First-principles data

Formula	Symmetry	Method	Remark	Result
monoclinic Fr$_{2}$PI$_{3}$Br$_{2}$	Cm, #8	r²SCAN	doubtful	direction-averaged hole mass m$_{h}$ (harmonic mean) 1.790 mₑ
triclinic MgHg$_{3}$Zn$_{2}$S$_{2}$Se$_{4}$	P1, #1	LDA	doubtful: the gap is so narrow that the bands may be inverted	direction-averaged hole mass m$_{h}$ (harmonic mean) 0.103 mₑ
cubic Sr$_{2}$YFeO$_{6}$	Fm$\bar{3}$m, #225	HSEsol	not the ground state; doubtful	direction-averaged hole mass m$_{h}$ (harmonic mean) 1.255 mₑ
tetragonal TlHI$_{2}$	I4/mcm, #140	r²SCAN	-	direction-averaged hole mass m$_{h}$ (harmonic mean) 0.525 mₑ; maximum phonon frequency at Γ (simulation cell) 699.1 cm⁻¹